Simulation summary

When FrTiI3 (C2/m) is calculated with r2SCAN+U+rVV10, the effective hole mass mh along the reciprocal axis a* is 3.8 m_0 and the effective hole mass parallel to b is 11 m_0.

We ran r2SCAN+rVV10 on C13H22N2O (P-1, no. 2) and found that its N 2p orbital occupancy per atom is 3.9 and its DOS-weighted average of E − E_VBM over occupied N 2p states is -4.53 eV.

We ran r²SCAN on Ba2RhAu3Sn4 (P-4m2, no. 115) and found that its density of states at the Fermi energy including spin-orbit interaction is 0.55 per eV per atom.

We ran r2SCAN+U on NiPtF6 (P-31c, no. 163) and found that its EFG Vzz (Ni) is -0.144 ×10²¹ V/m², its ηQ(Ni) is 0.00, its unsigned quadrupole coupling constant (QCC) of Ni is 0.565 MHz, its highest ν_NQR(Ni) is 0.283 MHz, its EFG Vzz (F) is 22.5 ×10²¹ V/m² and its ηQ(F) is 0.25.

When ScTi5 (P-62m, no. 189) is calculated with r²SCAN, the plasma energy is 2.69 eV, the Fermi-surface rms average of vF is 2.54 ×10⁵ m/s, the λ × ρ0 is 18.3 ×10⁻¹⁶ Ω m², the ħω_p,min is 2.55 eV, the ħω_p (max) is 2.76 eV and the resistivity–mean free path product along the best axis is 17.4 ×10⁻¹⁶ Ω m².

We ran r²SCAN on Co2Ni (C2/m, no. 12) and found that its formation enthalpy is 0.00 eV atom⁻¹.

We ran r²SCAN on Zr2NH2 (P-3m1, no. 164) and found that its average QTAIM atomic volume of Zr is 12.9 Å³, its average QTAIM atomic volume of N is 12.5 Å³ and its average QTAIM atomic volume of H is 6.5 Å³.

When Mn5ON4 (Immm, no. 71) is calculated with r²SCAN, the ρλ product along the least favorable axis is 19.9 ×10⁻¹⁶ Ω m².

When C18H8N4O2 (C2/m, no. 12) is calculated with r2SCAN+rVV10, the conduction-band effective mass along b is 1.5 m_0, the electron effective mass along c is 1.9 m_0 and the conduction-band effective mass along the bc-plane normal is 31 m_0.

We ran r²SCAN on CuMnS4 (P2_1/c, no. 14) and found that its single-crystal elastic constant C46 is 0.3 GPa.

We ran r2SCAN + SOC on LaCrGa5 (P4/mmm, no. 123) and found that its magneto-crystalline anisotropy energy density K_MCA is 0.39 MJ/m³ and its MAE is 0.34 meV per magnetic atom.

We ran r²SCAN on Y2Si4CN6 (P21/c) and found that its bulk-to-shear modulus ratio is 1.64, its vl is 8.77 km s⁻¹, its vt is 5.09 km s⁻¹, its average sound velocity is 5.65 km s⁻¹, its θ_Debye is 741 K and its minimum lattice thermal conductivity is 2.0 W/(m K).

We ran r²SCAN on Dy2Rh3Sn5 (Cmc21) and found that its Sn 5p orbital occupancy per atom is 2.6 and its occupied Sn 5p band center relative to the Fermi level is -3.17 eV.

We ran r²SCAN on ScPdP (P2_1/m, no. 11) and found that its formation enthalpy is -1.33 eV atom⁻¹.

When Hf3B4 (Immm, no. 71) is calculated with r²SCAN, the single-crystal elastic constant C11 is 544 GPa, the single-crystal elastic constant C12 is 104 GPa, the single-crystal elastic constant C13 is 74.1 GPa, the single-crystal elastic constant C22 is 424 GPa, the single-crystal elastic constant C23 is 125 GPa and the single-crystal elastic constant C33 is 434 GPa.

We ran r2SCAN+rVV10 on Rb2Nb3Br9 (C2/m, no. 12) and found that its average QTAIM atomic volume of Rb is 28.6 Å³, its average QTAIM atomic volume of Nb is 14.8 Å³ and its average QTAIM atomic volume of Br is 34.8 Å³.